Simulation summary

PBEsol predicts that Mg3CdZn2O6 in Cm (-3% strain applied along the [010] axis) has a computed band gap of 1.2 eV.